Calculated properties

At the r2SCAN+rVV10 level, C20H13IO2S [P-1] shows a mean C Bader volume of 11.1 Å3, a mean H Bader volume of 6.4 Å3, a mean O Bader volume of 15.5 Å3, a mean S Bader volume of 16.4 Å3 and a mean I Bader volume of 41.9 Å3.
According to r²SCAN, Fe2Pt8Ag [No. 12] has a mean Fe Bader volume of 9.5 Å3, a mean Pt Bader volume of 16.6 Å3 and a mean Ag Bader volume of 13.9 Å3.
At the r²SCAN level, Pd6Cu5Sn [No. 65] shows a mean Pd Bader volume of 16.0 Å3, a mean Cu Bader volume of 11.2 Å3 and a mean Sn Bader volume of 14.5 Å3.
According to r²SCAN, manganese [No. 217] has a mean Mn Bader volume of 14.3 Å3.
According to r²SCAN, Ba2YNbO6 [I4/m] has a mean Ba Bader volume of 22.9 Å3, a mean Y Bader volume of 11.9 Å3, a mean Nb Bader volume of 8.8 Å3 and a mean O Bader volume of 14.1 Å3.
According to r²SCAN, Ru2ZrGa [Fm-3m] has a mean Ru Bader volume of 18.2 Å3, a mean Zr Bader volume of 12.1 Å3 and a mean Ga Bader volume of 12.8 Å3.
According to r2SCAN+rVV10, C4H10Cl2N2NiO2 [P21/c] has a mean N Bader volume of 18.9 Å3, a mean H Bader volume of 4.5 Å3, a mean Ni Bader volume of 9.1 Å3, a mean C Bader volume of 10.4 Å3, a mean O Bader volume of 16.4 Å3 and a mean Cl Bader volume of 30.8 Å3.
At the r²SCAN level, PdGe4 [Ccce] shows a mean Pd Bader volume of 17.7 Å3 and a mean Ge Bader volume of 17.9 Å3.
At the r²SCAN level, La3Mn2Si2N3 [No. 139] shows a mean La Bader volume of 20.0 Å3, a mean Mn Bader volume of 13.6 Å3, a mean Si Bader volume of 15.2 Å3 and a mean N Bader volume of 16.4 Å3.
According to r²SCAN, ScNbIr2Sb2 [No. 31] has a mean Sc Bader volume of 11.0 Å3, a mean Nb Bader volume of 14.7 Å3, a mean Ir Bader volume of 24.6 Å3 and a mean Sb Bader volume of 23.6 Å3.
At the r2SCAN+U level, AgCuPO4 [No. 61] shows a mean Ag Bader volume of 18.9 Å3, a mean Cu Bader volume of 9.8 Å3, a mean P Bader volume of 2.8 Å3 and a mean O Bader volume of 13.3 Å3.
At the r²SCAN level, TlGd2Cu3S5 [Cmcm] shows a mean Tl Bader volume of 28.9 Å3, a mean Gd Bader volume of 15.9 Å3, a mean Cu Bader volume of 13.8 Å3 and a mean S Bader volume of 24.9 Å3.
At the r²SCAN level, Mg16MnAl12 [No. 8] shows a mean Mg Bader volume of 8.0 Å3, a mean Mn Bader volume of 25.8 Å3 and a mean Al Bader volume of 34.0 Å3.
At the r2SCAN+rVV10 level, FrCu2IBr2 [No. 11] shows a mean Fr Bader volume of 42.5 Å3, a mean Cu Bader volume of 14.2 Å3, a mean I Bader volume of 39.0 Å3 and a mean Br Bader volume of 36.3 Å3.
At the r²SCAN level, La3Zn4Ge4 [No. 12] shows a mean La Bader volume of 23.0 Å3, a mean Zn Bader volume of 17.4 Å3 and a mean Ge Bader volume of 24.6 Å3.
At the r2SCAN+rVV10 level, Tl2SrPaBr8 [No. 10] shows a mean Tl Bader volume of 33.5 Å3, a mean Sr Bader volume of 20.4 Å3, a mean Pa Bader volume of 20.9 Å3 and a mean Br Bader volume of 41.3 Å3.